Calculated properties

SrTeSO6 (No. 146) was studied in r2SCAN+D3(BJ) (remark: doubtful: the cell and its end members may not have kept one structure), where its energy of mixing from SrS2O6 and SrTe2O6 in the R3 structure equals 244.8 meV/atom.